First-principles data

Within transition-state theory on optB88-vdW//r2SCAN+rVV10, tricarbonyl(2,3-dimethylbutadiene)ruthenium adsorbed on a full inhibitor layer of butanethiol (bound by BuSH → C4H9S* + ½ H2; 5.6 per nm²), less one molecule per cell, on bare TiN(100) (1.78 nm² cell) (remark: not checked against measurements; its electronic state is in doubt; the reference layer relaxed to a lower form; with estimated vibrations) is found to have a log10 of the rate constant of molecular desorption in s⁻¹ (150 °C) of 12.1. Within PBE0-D3(BJ)//ωB97X-D3(BJ), the gas-phase dissociative electron attachment e⁻ + Al(nPr)Cl2 → Al(nPr)Cl⁻ + Cl (remark: not checked against measurements) is found to have a thermochemical threshold energy at 0 K of 3.55 eV.